DFT results

learned potential, on a structure that it relaxed and DFT didn't predicts that the (010) face of SnCo2As (#14) (slab: large) has an E_ads(H) from an ML potential on its own relaxed geometry without DFT relaxation of -0.437 eV, a ML-potential ΔE_ads(CO) on the ML-relaxed, not DFT-relaxed, structure of -1.36 eV and a machine-learning force field (MLFF) ΔE_ads(H) − ΔE_ads(CO) after MLFF relaxation with no DFT refinement of 0.93 eV.